Calculated properties

| Formula | Space group | Case | Method | Remark | Result |
|---|---|---|---|---|---|
| cobalt aluminide | Pm$\bar{3}$m | under [110] uniaxial compressive stress | r²SCAN | run without spin, though a magnetic state lies lower at the highest stress | lowest phonon frequency (over a small supercell's wavevectors without the translations, negative if imaginary, at 10% compressive strain) 4.05 THz |
| unsupported 6-cation-layer slab model of the rutile (P42/mnm) TiO$_{2}$ (110) surface | - | 2×1 cell, bare, 2 In and 1 V_O per 38 Å² cell with In substituted for Ti, dopants in the outermost cation layer | r2SCAN+rVV10 | not checked against measurements | mean effective coordination number of In 5.0; mean bond length of In 2.132 Å; mean Bader charge of In 1.94 e; shortest distance from In to In 3.17 Å; shortest distance from In to O vacancy 1.44 Å; mean change in the bond vectors far from the dopants 0.01 Å |
| amorphous In-Ga-Zn oxide (In:Ga:Zn = 2:1:3) | - | Zn atom (bonded to 5 O at 1.99 to 2.22 Å), defect-free, quenched sample 3 | LAK on r2SCAN geometries | such values missed their lab check; a learned potential made the glass | quadrupole coupling C_Q of ⁶⁷Zn 10.2 MHz |
| reaction ScCp3* → Sc(cyclo[CCHCHCHCH])Cp2* + H* on Al/Sc-terminated Al3Sc(111) precovered with 15.3 Al per nm² | - | A = 2.03 nm² | rev-vdW-DF2 | the barrier may be too high, as the path starts above the reactants' lowest state; the surface itself rearranges; a lower path, on which other bonds change too, may exist; the barrier may be too low, as DFT didn't follow the whole path | C-H distance in the transition state (breaking bond) 1.64 Å; magnitude of the transition state's imaginary frequency (rigid slab) 894 cm-1; net Bader charge on the adsorbate in the transition state -1.20 e; zero-point correction to the forward barrier -0.21 eV |
| lone Ru adatom on stepped Mg(0001) at the B step (triangular microfacet) | - | - | r2SCAN+rVV10 | the adatom is metastable, as it's lower once it enters or rearranges the surface; functionals disagree on its spin | distance to the nearest Mg atom (at the step's foot) 2.51 Å; magnitude of its Hirshfeld spin moment (at the step's foot) 1.03 μB |
| added Pt atom in a-Al$_{2}$O$_{3}$ | - | charge state +3, E$_{F}$ at midgap, averaged over the lowest-energy site of each cell | PBEsol on r2SCAN geometries | not checked against measurements; a learned potential made the glass | solution energy (against bulk Pt) 5.88 eV; solution energy (against a free Pt atom) -0.54 eV |
| the gas-phase ligand exchange MoBr4 + Al(CH3)3 → Mo(CH3)Br3 + Al(CH3)2Br | - | - | ωB97X-D3(BJ) | - | Mo-C distance (new bond in the first product) 2.05 Å; Mo-C Mayer bond order (new bond in the first product) 1.16; Hirshfeld charge on the Mo in the first product 0.54 e; Al-Br distance (new bond in the second product) 2.27 Å; Al-Br Mayer bond order (new bond in the second product) 1.12; Hirshfeld charge on the Al in the second product 0.55 e |
| θ-Al2O3 | C2/m | Hf on Al's site next to N on O's site, charge -1, spin 1/2, on the Al site with 6 O at a mean 1.93 Å and the O site with 4 Al at a mean 1.93 Å, about Cs symmetry, nucleus: Al with 4 O at 1.75 to 1.80 Å, 2.98 Å from the atom with the most spin, mean of 2 alike | HSE06 | - | quadrupole coupling eQVzz/h of ²⁷Al -5.55 MHz; field-gradient asymmetry η 0.84; net spin on the atom (in its Voronoi cell) 0.117 electrons; net s spin on the atom (in its PAW sphere) 0.004 electrons; net p spin on the atom (in its PAW sphere) 0.014 electrons; net d spin on the atom (in its PAW sphere) 0.013 electrons |